First-principles data

crystal; symmetry; system; functional; remark; result
NbReS2Se2; P-6m2, #187; -; DFT-LDA; -; electronic density of states near the Fermi level (within about 0.2 eV) 0.705 states/eV per atom
RuNiCuAl3 intermetallic; P4mm, #99; -; DFT (PBEsol); -; cell volume per atom 12.7 A^3/atom
Mg2CdZn3O6 (magnesium cadmium zinc oxide); R3, #146; +1.2% axial strain in the [0001] direction; HSE03; -; calculated lowest direct bandgap 2.676 eV
AgP2BiSe6; -; free-standing 2D crystal; DFT (PBE); doubtful; electron affinity 4.28 eV
TaSnS3Se; -; free-standing 2D crystal, in-plane strain: -1%, biaxial; DFT (PBEsol); -; "electronic density of states near the Fermi level (within about 0.2 eV) 0.405 states/eV per atom; energy relative to the unstrained structure 1.837 meV/atom; average in-plane stress σ_2D (+ tensile, − compressive) -0.786 N/m"
copper difluoride; Pbca, #61; +1% axial strain in the [100] direction; MACE-MPA-0+D3(BJ) (machine-learned potential); -; "energy relative to the unstrained structure 0.216 meV/atom; tension-positive uniaxial stress 0.600 GPa"
ordered In0.5Al0.5P0.5Sb0.5; P3m1, #156; -; optB86b-vdW; -; cell volume per atom 27.4 A^3/atom
Ta2Nb3N5; P-6m2; -1.5% biaxial strain in the (0001) plane; PW91; doubtful; electronic density of states near the Fermi level (within about 0.2 eV) 0.070 states/eV per atom
PVTe4; Cmmm, #65; at 0.5 GPa; DFT (PBE); -; "electronic density of states near the Fermi level (within about 0.2 eV) 0.827 states/eV per atom; spin polarization near E_F 36.05 %; maximum atom-resolved spin moment 1.382 μ_B"
ordered Hf0.5Ti0.5TaSi2; Pmmm, #47; -; DFT (PBEsol); -; cell volume per atom 15.5 A^3/atom
Cs4PbCl6 (cesium lead chloride); R-3c, #167; (11-20) in-plane biaxial strain of -0.8%; DFT (PBE); -; electron effective mass m* 1.19 m0
Y4GaN5 (yttrium gallium nitride); R-3m, #166; -; DFT (PBE); -; electron effective mass m* 0.27 m0